First-principles data

| compound | symmetry | method | highest polar longitudinal frequency [cm-1] |
|---|---|---|---|
| 6H-BaTcO3 | P63/mmc | r2SCAN and HSE06 | 731 |
| MoRb2As2O9 | P-1 | r²SCAN | 979 |
| Bi2PrO4I | P4/mmm | r²SCAN | 509 |
| YP3O9 | P21/m | r²SCAN | 1342 |
| VCu2Ba2F12 | P-1 | r2SCAN+U and HSE06 | 696 |
| CrMn3O8 | P63mc | r2SCAN+U and HSE06 | 743 |
| silver perrhenate (AgReO4) | I41/a | r²SCAN | 935 |
| InGeSe | R-3m | r2SCAN and r2SCAN+rVV10 | 231 |
| V5CdRb4O15Cl | P4 | r²SCAN | 1052 |
| VCa3N3 | Cmcm | r²SCAN | 827 |
| NbAgCs2S4 | Fddd | r2SCAN and r2SCAN+rVV10 | 440 |
| GaSiSe3 | P-31m | r2SCAN and r2SCAN+rVV10 | 441 |